Calculated properties

An I atom (in GeI2; bonded to Ge; one of 2 alike) of the adsorbed product of the step O-H* + O-GeI3* → (O)2GeI2* + HI (earlier: GeI4 binds at O-H and loses I as HI) on OH-terminated amorphous SiO2 (4.1 OH nm⁻²) (coverage 0.69 per nm²) was studied in PBEsol ΔSCF on r2SCAN+rVV10 geometries (remark: its lab check passed, but had no case like this; one small patch, and a learned potential made the glass; the surface is metastable, as it has a lower form; the product may have lower forms), where its BE(I 3d5/2) relative to E_vac of the surface prior to adsorption (single-line experimental calibration) equals 626.48 eV.
An I atom (in I3Si; bonded to Si, and to Hf of the surface; one of 2 alike) of reacted SiI4 (split into I3Si (on Hf and O) and I (on Hf)) on clean m-HfO2(-111) (coverage 0.76 per nm²) was studied in HSE06 ΔSCF on r2SCAN+rVV10 geometries (remark: its lab check passed, but had no case like this; other products may be lower), where its BE(I 3d5/2) relative to E_vac of the surface prior to adsorption (single-line experimental calibration) equals 626.00 eV.